| compound | space group | system | method | remark | a_iso(²⁷Al) [MHz] | ²⁷Al anisotropic hyperfine constant b (A∥ = a + 2b) [MHz] |
|---|---|---|---|---|---|---|
| θ-Al2O3 | C2/m | vacancy of Al, charge +1, spin 1, on the Al site with 4 O at a mean 1.77 Å, about C1 symmetry, nucleus: Al with 6 O at 1.84 to 2.00 Å, 1.89 Å from the atom with the most spin, mean of 2 alike | HSE06 | the state is in doubt; the isotropic part lacks core polarization | -12.1 | 0.59 |
| aluminum nitride (AlN) | - | Si-for-Al substitution (SiAl), charge 0, spin 1/2, about Cs symmetry, nucleus: Al with 4 N at 1.88 to 1.91 Å, 5.22 Å from the atom with the most spin, mean of 2 alike | DD-PBE0 on HSE06 geometries | this charge is never the stable one; the isotropic part lacks core polarization | 33.4 | 1.08 |